Compound, System, Method, Remark, "log10 rate constant (cm3 molecule-1 s-1, 100 °C, high-P limit)", "log10 rate constant (cm3 molecule-1 s-1, 200 °C, high-P limit)", "log10 rate constant (cm3 molecule-1 s-1, 300 °C, high-P limit)", "log10 rate constant (cm3 molecule-1 s-1, 400 °C, high-P limit)"
the gas-phase abstraction ScBr3 + H → ScBr2 + HBr, -, transition-state theory with Eckart tunneling on CCSD(T)//ωB97X-D3(BJ), "not checked against measurements; in ωB97M-V at 300 °C it's limited by the products' separation, so only an upper bound; overstated, as the saddle lies below the reactants; its basis overbinds saddles with such heavy atoms, so the barrier is probably too low", -18.9, -16.5, -14.9, -13.8
the gas-phase ligand exchange RuCl4 + BH3 → RuHCl3 + BH2Cl, -, transition-state theory with Eckart tunneling on r2SCAN-D4//ωB97X-D3(BJ), "not checked against measurements; in ωB97M-V at 300 °C it's limited by collisions, so only an upper bound; a ground state's spin is unsure; overstated, as the saddle lies below the reactants", -9.2, -9.2, -9.1, -9.1
reaction of SiH(CH3)3 with Si2H6 to form CH3Si(CH3)2SiH3 and SiH4 in the gas phase, -, transition-state theory with Eckart tunneling on r2SCAN-D4//ωB97X-D3(BJ), not checked against measurements, -50.0, -42.5, -37.6, -34.1
gas-phase oxidative addition Ru(C2H5)Cp(CO) + SiH4 → RuH(C2H5)(SiH3)Cp(CO), -, transition-state theory with Eckart tunneling on ωB97M-V//ωB97X-D3(BJ), "this method missed its lab check on rates; part of the path wasn't followed, so the barrier may be higher; may be far slower at low pressure", -19.2, -17.7, -16.7, -16.0
the gas-phase silylation TiF4 + SiH4 → Ti(SiH3)F3 + HF, -, transition-state theory with Eckart tunneling on ωB97M-V//ωB97X-D3(BJ), not checked against measurements, -42.1, -35.7, -31.5, -28.6
gas-phase abstraction Ru(PhEt)(chd) + H → Ru(cyclo[C(CHCH3)CHCHCHCHCH])(chd) + H2, "PhEt: ethylbenzene, chd: 1,3-cyclohexadiene", transition-state theory with Eckart tunneling on r2SCAN-D4//ωB97X-D3(BJ), not checked against measurements, -10.8, -10.8, -10.7, -10.7
gas-phase oxidative addition Mo(CH2CHCH2)Cp(CO) + CH3CH2I → Mo(CH2CHCH2)(C2H5)CpI(CO), -, transition-state theory with Eckart tunneling on ωB97M-V//ωB97X-D3(BJ), this method missed its lab check on rates; may be far slower at low pressure; backside and radical paths weren't searched, -26.5, -24.3, -22.8, -21.7
vapor-phase conversion of ZnCl2 and SiCl3 into ZnCl and SiCl4 by an abstraction mechanism, -, transition-state theory with Eckart tunneling on CCSD(T)//ωB97X-D3(BJ), "this method's rates of abstraction were about tenfold off measurements; its basis overbinds saddles with such heavy atoms, so the barrier is probably too low", -16.6, -16.0, -15.6, -15.3